Simulation summary

compound & symmetry & case & theory & static relative permittivity \\
\hline
CsRb2At3 & P-3m1 & -0.5% biaxial strain in the (0001) plane & DFT (PBEsol) & 5.6 \\